First-principles data

At the HSE06 level, B4PAsSb2 (R3m) (-0.5% uniaxial strain along [11-20]) shows a calculated direct gap Eg,dir of 2.026 eV, an elastic strain energy of 0.317 meV per atom and a uniaxial stress (tension positive) of -1.355 GPa.